Calculations on rhombohedral Cs2KPu3O12 (No. 166) with r²SCAN yield a total magnetic moment per atom of 0.06 μB per atom. Calculations on tetragonal LaUO2I2 (No. 99) with r2SCAN+rVV10 yield a total magnetic moment per atom of 0.00 μB per atom. Calculations on EuBi3O4Cl3 (I4mm) with r2SCAN+rVV10 yield a total magnetic moment per atom of 0.61 μB per atom. Calculations on Ti3Ga (I4/mmm) with r²SCAN yield a total magnetic moment per atom of 0.00 μB per atom. Calculations on orthorhombic CrIrO4 (No. 65) with r2SCAN+U yield a total magnetic moment per atom of 0.27 μB per atom. With r²SCAN, we obtain for cubic Ti3Ni (No. 223) a total magnetic moment per atom of 0.00 μB per atom. With r2SCAN+rVV10, we obtain for orthorhombic Am(SO4)2·4H2O (No. 70) a total magnetic moment per atom of 0.22 μB per atom. Calculations on La2Cu2Si (C2/m) with r²SCAN yield a total magnetic moment per atom of 0.05 μB per atom.